DFT results

a fit to the RPA's screening (on r2SCAN's bands) predicts that TlGa12As13 (space group R3) has an inverse range of the screening of 1.18 Å⁻¹.